At the r2SCAN level, rhombohedral Pb<sub>3</sub>SeSnTe<sub>3</sub> (R3m, #160) shows a lattice parameter a of 4.528 Å, a cell parameter along the c axis of 44.37 Å, a crystal density of 7.601 g cm⁻³ and a mean NN distance of 3.174 Å.
At the PBEsol level, orthorhombic Ge<sub>5</sub>La (Immm, #71) (+1.5% (100) biaxial strain) (remark: without LO-TO splitting) shows an ω<sub>max</sub>(Γ) of 207 cm^-1.
At the r2SCAN+SOC level, HfNbVN3 (Cm) shows a cell volume per atom of 10.5 Å^3/atom.
At the PBEsol level, orthorhombic O<sub>3</sub>P<sub>2</sub>Zr<sub>3</sub> (Cmcm, #63) shows a lowest optical phonon frequency at Γ (imaginary shown as negative) of -249.7 cm^-1.